{"formula": "PbHg3Te4", "sg": "P-43m", "case": "Bi_Pb defect, sublattice concentration 1/4", "xc": "r2SCAN+SOC", "calculated energy of the lowest unoccupied state relative to the highest occupied state [eV]": 0.000}
{"formula": "ScSb5Se3Te6", "sg": "P1", "case": "neutral Te_Sb defect (site 2 of 5), 30-atom cell, chemical potentials of the pure elements", "xc": "HSE06+D3(BJ)", "remark": "doubtful: it includes the strain energy of another functional's geometry", "E_form [eV]": 1.13}
{"formula": "Zr4MoIn3", "sg": "P4/mmm", "xc": "OFR2", "density of electronic states g(E) within roughly 0.4 eV on either side of the Fermi level [states/eV per atom]": 0.651}
{"formula": "AuAg6In2", "sg": "C2/m", "xc": "HSE06", "V/N [Å3/atom]": 18.5}
{"formula": "RuRh2Pt", "sg": "I4/mmm", "case": "(100) surface, 7.6 Å film", "xc": "optB86b-vdW", "E_vac − E_F [eV]": 5.43}
{"formula": "BeZnSiGeAs4", "sg": "C2", "xc": "r2SCAN", "heat of formation [eV per atom]": -0.25}
{"formula": "Ni2Sn3", "case": "(0001)-oriented slab, ≈12 Å thick, Sn → In substitution at the outermost Sn sites", "xc": "LDA", "remark": "doubtful", "density of electronic states g(E) within roughly 0.2 eV on either side of the Fermi level [states/eV per atom]": 0.463}
{"formula": "TiP2O6F2", "sg": "P-3m1", "case": "free-standing 2D crystal, number of layers: 3", "xc": "r2SCAN+D3(BJ)", "ionization potential (IP) [eV]": 8.17}